First-principles data

- HfCl4 adsorbed on α-quartz SiO2(10-10) with 7.6 vicinal silanols per nm², adsorbed without dissociation, 0.76/nm²: RPBE-D3//r2SCAN+rVV10 (remark: the same calculation in r2SCAN+rVV10 missed its lab check) adsorption energy (negative if bound) -0.70 eV